Calculations on Ru in the core of the Σ13 (431)[-111] STGB in FCC Cu (substituting for Cu, 1.02 solute atoms per nm²) with LDA (remark: the functionals differ on the solute's moment) yield a m_Ru, magnetic moment of the Ru solute of 0.00 Bohr magnetons.

With RPBE//r2SCAN+rVV10, we obtain for the etch step (*O)SiF3 + HCl(g) → *OH + SiClF3(g) (HCl breaking the last Si-O back bond; once the site has reacted with 2 HF) on amorphous SiO<sub>2</sub> with a surface concentration of 1.4 free –OH sites/nm² (at the Si that starts bonded to F at 1.56, F at 1.57, F at 1.58 and O at 1.59 Å, whose 1.59 Å bond breaks, 1.45 nm² cell) (remark: not checked against measurements; one patch of a glass that a learned potential made; one site of one small amorphous model; the surface is metastable, as it has a lower form) a pre-reaction adsorption energy (negative = favorable) of 0.05 eV, an overall reaction energy (isolated reactants to isolated products) of 0.23 eV, a rxn energy (sep. reactants → sep. products, best site found) of 0.01 eV, an energy of reaction from infinitely separated reactants to surface-bound products prior to desorption of 0.42 eV and a desorption energy of the gas-phase product of -0.19 eV.

With r2SCAN+rVV10 with HSE06 band edges, we obtain for a Cu atom occupying an Al lattice site in Al<sub>2</sub>SbAs (P-4m2, no. 115) (an ordered alloy) (remark: a further charge may be stable; this method missed its lab check) a max. stable charge state q of 0.00 e and a lowest stable defect charge state of -2 e.

Calculations on InGaZnO4 (R3m) with W on 6.25% of the Ga sites (7.7×10²⁰ cm⁻³) (crystal with Ga and Zn in separate layers, periodic array of neutral dopants, at the undoped r2SCAN lattice, site symmetry 3m, no spin-orbit coupling) with r²SCAN (remark: not checked against measurements; another form is close in energy, and other methods may prefer it) yield a mean energy of the second-lowest majority-spin W d level in the conduction band above the valence band edge of 3.67 eV, a lower edge of the second-lowest majority-spin W d resonance in the conduction band relative to the valence band maximum of 3.64 eV, an upper band edge of the 2nd-lowest W d level (majority spin) in the CB above the VB edge of 3.72 eV, a fractional occupancy of the second-lowest W d-derived level in the conduction band, majority spin of 0.0 % and a fraction on the tungsten atom of the second-lowest majority-spin W d level in the conduction band of 60 %.

With ωB97M-V/SMD//B3LYP-D4, we obtain for the reaction in which HF2⁻, accompanied by NH4⁺, splits the Si–N bond of the silicon nitride model fragment Si(OH)3-NHSi(OH)3 in an aqueous medium (3 additional explicit water molecules, 1 M preassociated etchant, associative pathway) (remark: this method missed its lab check; the change with temperature is unreliable; ωB97M-V's Si-N barriers are far below those from measured etch rates) a ΔG‡ at 80 °C (maximum rise in G from the reactants or any prior minimum) of 61.6 kJ/mol and a log10 of the reaction rate per bond in 1/s from the Eyring equation at 80 °C with the preassociated etchant complex at 1 M of 3.8.

With PW6B95-D3(BJ)//ωB97X-D3(BJ), we obtain for the oxidative addition reaction Pt(CH<sub>3</sub>)<sub>2</sub>(CO)<sub>2</sub> + CH<sub>3</sub>CH<sub>2</sub>I → Pt(C<sub>2</sub>H<sub>5</sub>)(CH<sub>3</sub>)<sub>2</sub>I(CO)<sub>2</sub> in the gas phase (remark: the same calculation in ωB97M-V missed its lab check on transition metals' reaction enthalpies) an enthalpy change of the reaction at 298 K of 0.5 kJ/mol.

With one-shot HSE06 on r2SCAN+rVV10 orbitals and geometries, we obtain for a polar o-phase (Pca21) ZrO<sub>2</sub> (111) film with 6 layers of metal ions and vacuum on both sides (polar axis c, with 1 × (OH⁻ added on the positive face and H⁺ added on the negative face), doped with 2 Y for Zr and 1 O vacancy per 46 Å² cell, dopants in the outermost cation layer at the polarization's positive face) (remark: not checked against measurements; includes a lasting rearrangement of the host) a dopant formation energy with bixbyite Y<sub>2</sub>O<sub>3</sub> as source and monoclinic ZrO<sub>2</sub> as sink of -0.854 eV per Y.

Calculations on the band of the Si-N stretch of NH2 bonded to Si (mixed with the rock of NH2 bonded to Si; one mode per cell) at the reacting site after the step N-MoCl4* + NH3 → N-MoCl3(NH2)* + HCl (earlier: MoCl5 binds at N-H and loses Cl as HCl; one surface proton had also moved) on β-Si3N4(0001) with 6.0 NH2 and 6.0 NH per nm² (1.5 nm² cell) with rev-vdW-DF2 (remark: not checked against measurements; the product may have lower forms) yield an infrared intensity I<sub>⊥</sub> (per cell, field perpendicular to the surface plane) of 0.1 km/mol.

Calculations on an O atom (of a hydroxyl; neighbours Ga at 1.92 Å (which has 4 O), Ga at 1.95 Å (5 O); H at 0.993 Å; 0.99 Å from the defect) at interstitial H (charge +1; as a hydroxyl; nearest metals Ga at 2.3 Å, Ga at 2.4 Å, Ga at 2.7 Å, Ga at 2.9 Å and Ga at 3.0 Å) in amorphous gallium zinc oxide with an atomic Ga:Zn ratio of 5:1 with r²SCAN (remark: such values missed their lab check; a learned potential made the glass) yield a NQCC C_Q for ¹⁷O of 5.92 MHz and a quadrupolar asymmetry of 0.41.

Calculations on thermal ALD of Ni on Ni(111) from NiCp(NO), then O3 (doses: 10 Pa for 2 s then 100 Pa for 10 s, with 5 s purges) with a mean-field microkinetic model on optB88-vdW//rev-vdW-DF2 (worse than guessing on published processes) (remark: this model missed its lab check; the growth of metal is probably false, as such processes give oxides; the model has no sink for the precursor's carbon, so any that stays limits growth; saturation is unsure, as dense layers rebuild the surface; self-limited growth) yield a net Ni loading per cycle at T = 300 °C of 3.7 atoms/nm² and a net Ni loading per cycle at T = 400 °C of 4.6 atoms/nm².

With r²SCAN, we obtain for an O vacancy with added N near the interface of amorphous Al2O3 on bixbyite In2O3(001) (1.2 Å into the amorphous Al2O3 from interface 1) (remark: one site in one model; shallow levels aren't counted; the passivant doesn't stay bonded at the defect; includes a wider rearrangement of the stack; a more oxidized form may be more stable) a net charge of the most stable defect state at E<sub>F</sub> − E<sub>V</sub> = 0 in bixbyite In<sub>2</sub>O<sub>3</sub> of 5 e.

With LC-ωPBE-D3(BJ)/SMD//B3LYP-D4, we obtain for the Si–Si bond of the Si cluster Si(SiH<sub>3</sub>)<sub>2</sub>F–SiH<sub>3</sub> oxidized by aqueous CH3C(O)OOH in the presence of HF (3 further explicit waters, etchant at 1 mol/L, its parts already together, multistep oxidation) (remark: this method missed its lab check; the change with temperature is unreliable) a log10 of the reaction rate per bond in 1/s from the Eyring equation at 80 °C with the preassociated etchant complex at 1 M of -3.5.